DFT results

With MACE-MPA-0 (machine-learned potential), we obtain for tetragonal Hf4FeZn [P4/mmm] a Voigt–Reuss–Hill shear modulus of 47.23 GPa, an isotropic Young's modulus in the Voigt–Reuss–Hill (VRH) scheme of 124.5 GPa, an elastic modulus C11 of 187.3 GPa, an elastic modulus C12 of 59.07 GPa, an elastic modulus C13 of 94.93 GPa and an elastic modulus C33 of 156.4 GPa.
Calculations on tetragonal CoRh4Ni2Cu [P4mm] with PET-OMat-S (machine-learned potential) yield a Voigt–Reuss–Hill shear modulus of 89.01 GPa, an isotropic Young's modulus in the Voigt–Reuss–Hill (VRH) scheme of 229.7 GPa, an elastic modulus C11 of 313.6 GPa, an elastic modulus C12 of 92.66 GPa, an elastic modulus C13 of 149.6 GPa and an elastic modulus C33 of 231.8 GPa.
With r2SCAN meta-GGA, we obtain for monoclinic SrCaS4 [C2/m] a Voigt–Reuss–Hill shear modulus of 13.54 GPa, an isotropic Young's modulus in the Voigt–Reuss–Hill (VRH) scheme of 36.99 GPa, a Voigt-Reuss-Hill Poisson ratio ν_VRH of 0.366, a longitudinal sound velocity v_l (polycrystalline) of 4.766 km s⁻¹ and a speed of sound (shear waves, polycrystal) of 2.193 km s⁻¹.
Calculations on monoclinic Mn4Fe8NiPt [C2] with MACE-MPA-0 (machine-learned potential) yield a Voigt–Reuss–Hill shear modulus of 75.07 GPa, an isotropic Young's modulus in the Voigt–Reuss–Hill (VRH) scheme of 185.7 GPa, a Voigt-Reuss-Hill Poisson ratio ν_VRH of 0.237, a longitudinal sound velocity v_l (polycrystalline) of 4.831 km s⁻¹, a speed of sound (shear waves, polycrystal) of 2.836 km s⁻¹ and a θ_D from elastic constants of 412.4 K.
Calculations on tetragonal TaNbO5 [P4/nmm] with DFT (PBEsol) yield a Voigt–Reuss–Hill shear modulus of 47.47 GPa, an isotropic Young's modulus in the Voigt–Reuss–Hill (VRH) scheme of 125.7 GPa, an elastic modulus C11 of 209.2 GPa, an elastic modulus C12 of 102.7 GPa and an elastic modulus C13 of 70.72 GPa.
Calculations on tetragonal MgIn2SiN4 [I-42m] with PET-OMat-S (machine-learned potential) yield a Voigt–Reuss–Hill shear modulus of 73.27 GPa, an isotropic Young's modulus in the Voigt–Reuss–Hill (VRH) scheme of 187.1 GPa, an elastic modulus C11 of 214.0 GPa, an elastic modulus C12 of 97.00 GPa, an elastic modulus C13 of 114.3 GPa and an elastic modulus C33 of 180.4 GPa.
Calculations on tetragonal CaPdBN [P4/nmm] with SevenNet-l3i5 (machine-learned potential) yield a Voigt–Reuss–Hill shear modulus of 39.86 GPa, an isotropic Young's modulus in the Voigt–Reuss–Hill (VRH) scheme of 106.0 GPa, an elastic modulus C11 of 131.8 GPa, an elastic modulus C12 of 89.72 GPa, an elastic modulus C13 of 77.79 GPa and an elastic modulus C33 of 181.1 GPa.
Calculations on monoclinic Cu4AgAl [C2/m] with PET-OMAD-S (machine-learned potential) yield a Voigt–Reuss–Hill shear modulus of 43.59 GPa, an isotropic Young's modulus in the Voigt–Reuss–Hill (VRH) scheme of 118.2 GPa, a Voigt-Reuss-Hill Poisson ratio ν_VRH of 0.355, a longitudinal sound velocity v_l (polycrystalline) of 4.794 km s⁻¹, a speed of sound (shear waves, polycrystal) of 2.270 km s⁻¹ and a θ_D from elastic constants of 325.7 K.
Calculations on orthorhombic ScTa3O9 [Pnma] with MACE-MPA-0+D3(BJ) (machine-learned potential) yield a Voigt–Reuss–Hill shear modulus of 74.02 GPa, an isotropic Young's modulus in the Voigt–Reuss–Hill (VRH) scheme of 175.0 GPa, a Voigt-Reuss-Hill Poisson ratio ν_VRH of 0.182, a longitudinal sound velocity v_l (polycrystalline) of 4.789 km s⁻¹, a speed of sound (shear waves, polycrystal) of 2.985 km s⁻¹ and a θ_D from elastic constants of 437.0 K.
With PET-OMat-S (machine-learned potential), we obtain for monoclinic Au4Ag2Li3 [C2/m] a Voigt–Reuss–Hill shear modulus of 22.97 GPa, an isotropic Young's modulus in the Voigt–Reuss–Hill (VRH) scheme of 62.36 GPa, a Voigt-Reuss-Hill Poisson ratio ν_VRH of 0.357, a longitudinal sound velocity v_l (polycrystalline) of 3.025 km s⁻¹, a speed of sound (shear waves, polycrystal) of 1.425 km s⁻¹ and a θ_D from elastic constants of 186.7 K.
With EAM (force field), we obtain for hexagonal PtAg5 [P-62m] a Voigt–Reuss–Hill shear modulus of 38.57 GPa, an isotropic Young's modulus in the Voigt–Reuss–Hill (VRH) scheme of 104.6 GPa, an elastic modulus C11 of 182.4 GPa, an elastic modulus C12 of 104.2 GPa, an elastic modulus C13 of 77.13 GPa and an elastic modulus C33 of 210.0 GPa.
With PET-OMat-S (machine-learned potential), we obtain for tetragonal PtPd6Hg [P4/mmm] a Voigt–Reuss–Hill shear modulus of 39.15 GPa, an isotropic Young's modulus in the Voigt–Reuss–Hill (VRH) scheme of 108.5 GPa, an elastic modulus C11 of 183.9 GPa, an elastic modulus C12 of 145.3 GPa, an elastic modulus C13 of 143.3 GPa and an elastic modulus C33 of 186.1 GPa.
Calculations on monoclinic CdSbI [P21/m] with SevenNet-0+D3(BJ) (machine-learned potential) (remark: doubtful: the cell is unstable against strain in DFT) yield a Voigt–Reuss–Hill shear modulus of 4.97 GPa, an isotropic Young's modulus in the Voigt–Reuss–Hill (VRH) scheme of 13.71 GPa and a Voigt-Reuss-Hill Poisson ratio ν_VRH of 0.378.
Calculations on monoclinic Ir5NiSi6 [C2/m] with MACE-MPA-0 (machine-learned potential) yield a Voigt–Reuss–Hill shear modulus of 48.06 GPa, an isotropic Young's modulus in the Voigt–Reuss–Hill (VRH) scheme of 133.9 GPa, a Voigt-Reuss-Hill Poisson ratio ν_VRH of 0.393, a longitudinal sound velocity v_l (polycrystalline) of 4.759 km s⁻¹, a speed of sound (shear waves, polycrystal) of 1.999 km s⁻¹ and a θ_D from elastic constants of 281.5 K.
With PET-OMat-S (machine-learned potential), we obtain for tetragonal Li3PO4 [I-42m] a Voigt–Reuss–Hill shear modulus of 43.08 GPa, an isotropic Young's modulus in the Voigt–Reuss–Hill (VRH) scheme of 108.1 GPa, an elastic modulus C11 of 121.1 GPa, an elastic modulus C12 of 35.31 GPa, an elastic modulus C13 of 61.79 GPa and an elastic modulus C33 of 100.5 GPa.
Calculations on trigonal CsK2Cl3 [P-3m1] with DFT (PBEsol) yield a Voigt–Reuss–Hill shear modulus of 8.65 GPa, an isotropic Young's modulus in the Voigt–Reuss–Hill (VRH) scheme of 22.18 GPa, an elastic modulus C11 of 27.13 GPa, an elastic modulus C12 of 9.54 GPa and an elastic modulus C13 of 13.57 GPa.
Calculations on rock-salt HgS with r2SCAN meta-GGA (remark: doubtful) yield a Voigt–Reuss–Hill shear modulus of 16.94 GPa, an isotropic Young's modulus in the Voigt–Reuss–Hill (VRH) scheme of 47.38 GPa, a Voigt-Reuss-Hill Poisson ratio ν_VRH of 0.398, a longitudinal sound velocity v_l (polycrystalline) of 3.299 km s⁻¹, a speed of sound (shear waves, polycrystal) of 1.358 km s⁻¹ and a θ_D from elastic constants of 165.8 K. In the lab, HgS (cinnabar, P3121) shows a longitudinal speed of sound of 2.4 km/s and a transverse speed of sound of 1.27 km/s. In the lab, HgS (phase not stated) shows a Debye temperature of 152 K (calorimetric, extrapolated to 0 K).
Calculations on trigonal CaPbTeO6 [P312] (using the SrPbTeO6 cell parameters) with MACE-MPA-0 (machine-learned potential) yield a Voigt–Reuss–Hill shear modulus of 27.76 GPa, an isotropic Young's modulus in the Voigt–Reuss–Hill (VRH) scheme of 71.91 GPa, an elastic modulus C11 of 156.1 GPa, an elastic modulus C12 of 83.45 GPa, an elastic modulus C13 of 12.09 GPa and an elastic modulus C33 of 71.97 GPa.
Calculations on monoclinic Mg3Zn4Te7 [Cm] (using the Cd3Zn4Te7 cell parameters) with DFT (PBEsol) yield a Voigt–Reuss–Hill shear modulus of 17.17 GPa, an isotropic Young's modulus in the Voigt–Reuss–Hill (VRH) scheme of 45.32 GPa, a Voigt-Reuss-Hill Poisson ratio ν_VRH of 0.320, a longitudinal sound velocity v_l (polycrystalline) of 3.679 km s⁻¹ and a speed of sound (shear waves, polycrystal) of 1.894 km s⁻¹.
With PET-OMat-S (machine-learned potential), we obtain for trigonal Mn2Rh3P [P-3m1] a Voigt–Reuss–Hill shear modulus of 24.09 GPa, an isotropic Young's modulus in the Voigt–Reuss–Hill (VRH) scheme of 68.92 GPa, an elastic modulus C11 of 216.1 GPa, an elastic modulus C12 of 167.3 GPa, an elastic modulus C13 of 115.7 GPa and an elastic modulus C33 of 258.9 GPa.
Calculations on cubic YSe [Fm-3m] (using the YS cell parameters) with PET-OMat-S (machine-learned potential) yield a Voigt–Reuss–Hill shear modulus of 29.12 GPa, an isotropic Young's modulus in the Voigt–Reuss–Hill (VRH) scheme of 81.37 GPa, an elastic modulus C11 of 322.3 GPa, an elastic modulus C12 of 36.94 GPa, an elastic modulus C44 of 0.52 GPa and a Voigt-Reuss-Hill Poisson ratio ν_VRH of 0.397.
With DFT (PBEsol), we obtain for rhombohedral GeSi5 [R32] a Voigt–Reuss–Hill shear modulus of 58.80 GPa, an isotropic Young's modulus in the Voigt–Reuss–Hill (VRH) scheme of 144.8 GPa, an elastic modulus C11 of 178.6 GPa, an elastic modulus C12 of 51.49 GPa and an elastic modulus C13 of 36.35 GPa.
With PET-OMAD-S (machine-learned potential), we obtain for Rh2Cu3Pt3 [C222] a Voigt–Reuss–Hill shear modulus of 76.16 GPa, an isotropic Young's modulus in the Voigt–Reuss–Hill (VRH) scheme of 205.7 GPa, a Voigt-Reuss-Hill Poisson ratio ν_VRH of 0.351, a longitudinal sound velocity v_l (polycrystalline) of 4.664 km s⁻¹, a speed of sound (shear waves, polycrystal) of 2.236 km s⁻¹ and a θ_D from elastic constants of 315.3 K.
Calculations on wurtzite HgTe (using the CdTe cell parameters) with DFT (PBEsol) yield a Voigt–Reuss–Hill shear modulus of 13.36 GPa, an isotropic Young's modulus in the Voigt–Reuss–Hill (VRH) scheme of 36.41 GPa, an elastic modulus C11 of 62.84 GPa, an elastic modulus C12 of 38.66 GPa, an elastic modulus C13 of 29.79 GPa and an elastic modulus C33 of 75.11 GPa. Measurements on unstrained HgTe (F-43m) find a shear modulus of 14.6 GPa (290 K, Hill average from single-crystal stiffnesses) and a Young's modulus of 39.4 GPa (290 K, Hill average from single-crystal stiffnesses).